crystal & symmetry & system & method & remark & result \\
\hline
zinc-blende GeSi & F-43m & Se on Ge's site, ordered model, charge +2, no free-carrier scattering, 1e20 defects/cm³ & PBEsol (partly with r2SCAN force constants) + T-matrix and Boltzmann transport & the same calculation in r2SCAN missed its lab check on dopants that give free carriers; from a small supercell, whose images affect the defect strongly; the real, disordered material conducts heat much less well & average phonon-defect scattering rate at 0.5 THz due to force-constant changes only 0.0051 ns⁻¹; average phonon-defect scattering rate at 1 THz due to force-constant changes only 0.084 ns⁻¹; average phonon-defect scattering rate at 1.5 THz due to force-constant changes only 0.45 ns⁻¹; average phonon-defect scattering rate at 2 THz due to force-constant changes only 2.0 ns⁻¹; average phonon-defect scattering rate at 3 THz due to force-constant changes only 28 ns⁻¹; average phonon-defect scattering rate at 4 THz due to force-constant changes only 10 ns⁻¹ \\
H3PO4-mediated Hf–O bond scission in the HfO2 model cluster Hf(OH)2F-OHf(OH)3 in water & - & 3 added explicit waters, c(etchant) = 1 mol/L, via initial addition of the new group to the metal & ωB97M-V/C-PCM//B3LYP-D4 & this method missed its lab check; in ωB97M-V/SMD it lies below a neighboring minimum, so is no barrier from that side; includes the metal's uptake of water; the metal may hold too few waters; forms with a further bridge, which can be much lower, were left out & ΔG of TS2 vs. separated reactants (H transfer, 25 °C) -112.0 kJ mol⁻¹ \\
zircon-type ZrSiO4 & - & Zr-site vacancy (V_Zr), charge -3, spin 1/2, about Cs symmetry, nucleus: O with 1 Si at 1.63 Å and 2 Zr at 2.13 to 2.32 Å, 2.86 Å from the atom with the most spin, mean of 2 alike & r2SCAN on HSE06 geometries & this charge is never the stable one; the state is in doubt; the sign means little, as η is near 1 & nuclear quadrupole coupling constant of ¹⁷O 2.66 MHz \\
orthorhombic Ta3N5 & - & Fe-on-Ta substitution (Fe_Ta), substitutional on Wyckoff site 4c, surrounded by 6 nitrogen atoms at a mean 2.08 Å, atoms taken from and returned to the pure elements & r2SCAN with HSE06 band edges & not checked against measurements & formation energy for EF in the middle of the band gap 5.60 eV; q minimizing the formation energy E_f(q) at EF = Eg/2 above the VBM -2 e \\